We ran r²SCAN+rVV10 on rhombohedral Al4C3 in R-3m and found that its calculated density is 3.00 g cm⁻³, its energy relative to competing phases is -228 meV/atom and its atomization energy per atom is 5.68 eV/atom. In the lab, it shows a density of 2.99 g/cm³ (theoretical density). When MnN4VZn3 in P-42_1m, tetragonal is calculated with r²SCAN, the calculated density is 5.60 g cm⁻³, the energy relative to competing phases is 84 meV/atom, the atomization energy per atom is 3.94 eV/atom and the total DOS at the Fermi energy is 0.09 per eV per atom. We ran r²SCAN on NiPd5Sr3 in P-3m1, trigonal and found that its calculated density is 8.03 g cm⁻³, its energy relative to competing phases is 40 meV/atom, its atomization energy per atom is 3.93 eV/atom and its total DOS at the Fermi energy is 0.47 per eV per atom. We ran r²SCAN+rVV10 on Cd3Fe2Li5Mn2Rb7S14 in Cm, monoclinic and found that its calculated density is 3.54 g cm⁻³, its energy relative to competing phases is 27 meV/atom and its atomization energy per atom is 3.58 eV/atom. We ran r²SCAN+rVV10 on Al3CdSb5 in P2_1, monoclinic and found that its calculated density is 4.75 g cm⁻³, its energy relative to competing phases is 31 meV/atom and its atomization energy per atom is 3.09 eV/atom. We ran r²SCAN on GeNi9 in P4/m, tetragonal and found that its calculated density is 9.30 g cm⁻³, its energy relative to competing phases is 35 meV/atom, its atomization energy per atom is 4.64 eV/atom and its total DOS at the Fermi energy is 1.14 per eV per atom. When Rb3Cu2Cl9 in R-3c is calculated with r²SCAN, the calculated density is 3.13 g cm⁻³, the energy relative to competing phases is 24 meV/atom and the atomization energy per atom is 2.86 eV/atom. We ran r²SCAN on GaMnSi in Imma, orthorhombic and found that its calculated density is 5.61 g cm⁻³, its energy relative to competing phases is 158 meV/atom, its atomization energy per atom is 3.65 eV/atom and its total DOS at the Fermi energy is 0.14 per eV per atom. We ran r²SCAN on Be10O21Sc4Sr5 in Imm2, orthorhombic and found that its calculated density is 4.02 g cm⁻³, its energy relative to competing phases is 145 meV/atom and its atomization energy per atom is 6.13 eV/atom. We ran r²SCAN+rVV10 on HoGaBr6 in P2/c (no spin) and found that its calculated density is 4.56 g cm⁻³. When Au3RhSb2 in P2_1/c, monoclinic is calculated with r²SCAN+rVV10, the calculated density is 13.14 g cm⁻³, the energy relative to competing phases is 51 meV/atom, the atomization energy per atom is 4.01 eV/atom and the total DOS at the Fermi energy is 0.24 per eV per atom. We ran r²SCAN+U on F13Fe3Mn2 in Cmmm, orthorhombic and found that its calculated density is 3.61 g cm⁻³ and its energy relative to competing phases is 24 meV/atom. When AuF6HfIn in Cmme, orthorhombic is calculated with r²SCAN, the calculated density is 6.69 g cm⁻³, the energy relative to competing phases is 148 meV/atom and the atomization energy per atom is 4.91 eV/atom. We ran r²SCAN on Cr2Mn2Ir3Pt in P-4m2 and found that its calculated density is 14.81 g cm⁻³, its energy relative to competing phases is 55 meV/atom, its atomization energy per atom is 5.44 eV/atom and its total DOS at the Fermi energy is 0.65 per eV per atom. When N2O9Ti2 in C2/m, monoclinic is calculated with r²SCAN+U+rVV10, the calculated density is 3.02 g cm⁻³. When FeMn2Ru in P4/mmm, tetragonal is calculated with r²SCAN, the calculated density is 8.33 g cm⁻³, the energy relative to competing phases is 68 meV/atom, the atomization energy per atom is 4.39 eV/atom and the total DOS at the Fermi energy is 0.72 per eV per atom.